1. bare monoclinic ZrO2(-111), surface Zr atom (bonded to 6 O, and to F of the adsorbate; 0.8 Å below the adsorbate-free surface's top heavy atom; one of 2 alike) beside reacted CF2 (split into CF (on O and Zr) and F (on Zr)), coverage 0.75 per nm²: HSE06 ΔSCF on r2SCAN+rVV10 geometries (remark: its lab check passed, but had no case like this; other products may be lower; less sure for a transition metal in a compound) core-level Zr 3d5/2 binding-energy shift (relative to the substrate's own line) 0.00 eV
2. amorphous HfO2 with 6.7 OH groups/nm², Zr atom (in C6H18N3Zr; bonded to 3 N, and to 3 O of the surface) of the adsorbed product of the step O-H* + Zr(NMe2)4 → O-Zr(NMe2)3* + HNMe2, surface concentration Γ = 0.84 nm⁻²: HSE06 ΔSCF on r2SCAN+rVV10 geometries (remark: not checked against measurements; one small patch, and a learned potential made the glass; the product may have lower forms; less sure for a transition metal in a compound) core-level Zr 3d5/2 binding-energy shift (relative to Zr bonded to 4 N in gaseous Zr(NMe2)4) -0.29 eV
3. α-cristobalite SiO2(101) surface with 4.9 single silanol groups per nm², Zr atom (in C6H18N3Zr; bonded to 3 N, and to 2 O of the surface) of the adsorbed product of the step O-Zr(NEtMe)3* + NH3 → O-Zr(NH2)(NEtMe)2* + HNEtMe (earlier: Zr(NEtMe)4 binds at O-H and loses NEtMe as HNEtMe), surface concentration Γ = 0.61 nm⁻²: PBEsol ΔSCF on r2SCAN+rVV10 geometries (remark: not checked against measurements; the product may have lower forms; less sure for a transition metal in a compound) core-level Zr 3d5/2 binding-energy shift (relative to Zr bonded to 4 N in gaseous Zr(NEtMe)4) 1.02 eV